First-principles data

With r²SCAN+rVV10, we obtain for Ga$_3$AlIn$_2$Sb$_6$ (Cm) (remark: doubtful: it includes the strain energy of another functional's geometry) a ΔH$_{mix}$ relative to GaAlSb$_2$ (Cm) and GaInSb$_2$ (Cm) of 4.177 meV/atom.